| Crystal | Case | Method | Remark | Isotropic hyperfine constant a(²⁵Mg) [MHz] | b(²⁵Mg) = (A∥ − a)/2 [MHz] |
|---|---|---|---|---|---|
| rock-salt MgO | Os_Mg defect, charge +1, spin 1/2, about D4h symmetry, nucleus: Mg with 6 O at 2.07 to 2.13 Å, 3.02 Å from the atom with the most spin, mean of 4 alike | r2SCAN on HSE06 geometries | the isotropic part lacks core polarization | -1.62 | -0.17 |